First-principles data

1. TiMoAlC (P-3m1, No. 164): optB88-vdW density of states within about 0.2 eV of the Fermi level 0.317 states/eV per atom
2. CaIn (Pm-3m, No. 221): hybrid DFT (HSE06) density of states within about 0.2 eV of the Fermi level 0.370 states/eV per atom, mean Fermi velocity 11.43 10⁵ m/s, shear modulus (Hill average) 23.60 GPa, Young's modulus (Hill average) 57.92 GPa, elastic constant C11 50.22 GPa, elastic constant C12 27.93 GPa
3. Pd3Mg (I4/mmm, No. 139): DFT (r2SCAN) (remark: doubtful: the average over energy may be far from the value at the Fermi level itself, and can even change the other way) density of states within about 0.2 eV of the Fermi level 0.621 states/eV per atom
4. Sc4GaC2Sb (P-6m2): BEEF-vdW density of states within about 0.2 eV of the Fermi level 0.350 states/eV per atom